CaB2TiO6 (space group R-3c) was studied in PBEsol, where its C13 equals 76.99 GPa, its C33 equals 156.0 GPa, its C44 equals 27.37 GPa, its ν_H equals 0.324, its polycrystalline P-wave velocity equals 7.716 km/s and its isotropic aggregate V_S equals 3.936 km/s.

Within MACE-MPA-0+D3(BJ) (machine-learned potential), Na2TeI6 (space group P-31m) (lattice fixed to that of Ag2TeI6) (remark: without LO-TO splitting) is found to have a top zone-centre optical mode of 174 cm-1.

Within PBEsol, TaW2 (space group Cmme) is found to have a formation energy from the elements of -0.04 eV per atom.

Within r2SCAN, L12 TiPt3 (space group Pm-3m) (at 4 GPa) (remark: without LO-TO splitting) is found to have a top zone-centre optical mode of 180 cm-1.